Calculated properties

1. antifluorite Li2O(311) slab, 5.5 Å slab: r²SCAN E_vac − E_CBM 1.2 eV
2. ordered ScTa0.5Nb0.5O4 (P2): MACE-MPA-0 (machine-learned potential) mean atomic volume 12 A^3/atom
3. La6PtZn5 (C2/m), neutral platinum antisite on the zinc site (next to 8 La), 36-site supercell, all Δμ = 0 relative to the elemental phases: SOGGA11 (remark: doubtful: it includes the strain energy of another functional's geometry) defect formation enthalpy ΔHf -1.8 eV
4. TaMoSi(010) slab (Ima2), 12.0 Å slab: r²SCAN surface energy 3.1 J/m²
5. orthorhombic BiFeO3(100) slab, 5.5 Å slab: r2SCAN+rVV10 (remark: not the ground state) magnetic moment 1.0 μB per atom
6. AlBSb2 (I-42d): HSE06 mean atomic volume 25 A^3/atom
7. ordered PuAs0.75P0.25 (Pm-3m): r²SCAN average DOS within approximately ±0.4 eV of the Fermi level 1.260 states/eV per atom, spin polarisation in the vicinity of the Fermi level 97.59 %, largest local magnetic moment (spin contribution) 4.794 μB, mixing enthalpy with respect to Fm-3m PuAs and Fm-3m PuP -18.79 meV/atom
8. HfV3Ga2N2 (P3m1), oxygen-for-nitrogen substitution (next to 3 Hf and 3 V), sublattice concentration 1/8: HSE06 average DOS within approximately ±0.4 eV of the Fermi level 0.399 states/eV per atom